Calculated properties

With PBEsol, we obtain for a hexagonal In2IrMg4Pd(11-20) slab (P-6m2, #187) (4.6 Å thick) a work function of 3.77 eV.

With r2SCAN, we obtain for a neutral Ag vacancy (next to 6 Ag and 6 Cu) in Ag6Cu5Al (Amm2) (36-atom cell) a mean outward shift of the defect site's first shell of neighbours of -0.072 Å and a largest shift of a host atom of 0.316 Å.

With PBEsol, we obtain for an orthorhombic Cd4PbTe5(100) slab (Imm2, #44) (4.6 Å thick) an electron affinity of 3.46 eV.

With r²SCAN+SOC, we obtain for a monoclinic Mo6NbW3(100) slab (P2_1/m, #11) (14.9 Å thick) a computed band gap of 0.00 eV.

With r2SCAN, we obtain for monoclinic BiSbSe5Sn2 (Cm, #8) a lattice constant a of 13.35 Å, a lattice constant b of 5.895 Å, a lattice constant c of 9.417 Å, a density of 6.062 g/cm³, a mean distance to the nearest neighbour of 2.781 Å and a β of the conventional cell of 134.6 °.

With HSE06, we obtain for monoclinic Cl4MoOTl (C2, #5) a net magnetic moment of 0.14 μB/atom.

Calculations on a hexagonal InPd2Ti(10-10) slab (P6_3/mmc, #194) (7.6 Å thick) with optPBE-vdW yield a density of states within about 0.2 eV of the Fermi level of 0.710 states/eV per atom.

Calculations on a cubic BiRb3(110) slab (6.3 Å thick) with HISS+SOC yield an electron affinity of 2.10 eV.

With PBEsol, we obtain for Be4Si3CN8 (C2) a formation energy of -1.11 eV/atom.

With PBEsol, we obtain for a thin (010)-oriented layer of As2GaK2Na (approx. thickness 7 Å, Cs instead of the outermost K) a computed band gap of 0.66 eV.

With HSE06, we obtain for Sc2RuAgC (P4/mmm) a density of states within about 0.4 eV of the Fermi level of 0.437 states/eV per atom.

Calculations on an orthorhombic HfN2Ti2(100) slab (Immm, #71) (9.3 Å thick) with r2SCAN yield a mean distance to the nearest neighbour of 2.067 Å, a distance between the film's outermost nuclei of 7.673 Å and a shortest distance between two atoms of 2.005 Å.

With HSE06, we obtain for a neutral Ir-on-Mg antisite (site 1 of 3) in CaMg4Ir (Pmma) (24-atom cell, from the pure elements) (remark: doubtful: it includes the strain energy of another functional's geometry) a formation energy of 0.47 eV.

Calculations on tetragonal CoTi4 (I4/m, #87) with AM05 yield a density of states within about 0.4 eV of the Fermi level of 1.368 states/eV per atom.

Calculations on germanium on the antimony site in orthorhombic ordered Na2AgP0.5Sb0.5 (Amm2, #38) (1-in-4 replacement) with AM05 (remark: doubtful: it includes the strain energy of another functional's geometry) yield a substitution energy of 1.54 eV.

Calculations on a neutral gallium vacancy in tetragonal Ag3GaSr (I4mm, #107) (simulation box of 25 atoms) with HSE06 yield a density of states within about 0.4 eV of the Fermi level of 0.324 states/eV per atom.

Calculations on a tetragonal F6MgRa2(100) slab (I4/mmm, #139) (8.2 Å thick) with r2SCAN yield a surface energy of 0.56 J/m2.

With HSE06, we obtain for a neutral scandium vacancy in cubic Mg2ScZn (F-43m, #216) (simulation box of 32 atoms) a density of states within about 0.4 eV of the Fermi level of 0.371 states/eV per atom.

With PBEsol+D3(BJ), we obtain for a thin (101)-oriented layer of Ba4CaZn (thickness ≈ 8 Å, indices referred to the ordered cell) a work function of 2.42 eV.

Calculations on a neutral phosphorus vacancy in trigonal CrLaO8P2 (P-3, #147) (36-atom simulation cell, with respect to the elemental phases) with r²SCAN+rVV10 (remark: doubtful: it includes the strain energy of another functional's geometry) yield a formation energy of 11.68 eV.

With HSE06, we obtain for rhombohedral ordered In0.25Ga0.75As0.25Sb0.75 (R3m, #160) a computed band gap of 0.00 eV.

Calculations on palladium on the aluminum site in beta1-AlCu3 (Fm-3m, #225) (25% Pd-doped) with TM yield a density of states within about 0.4 eV of the Fermi level of 0.312 states/eV per atom.

Calculations on iridium on the nickel site in L12 MnNi3 (Pm-3m, #221) (1-in-24 replacement) with r²SCAN+rVV10 yield a substitution energy of 0.18 eV.

With PBEsol, we obtain for tetragonal Cu2Ge2Np (I4/mmm, #139) a net magnetic moment of 0.78 μB/atom.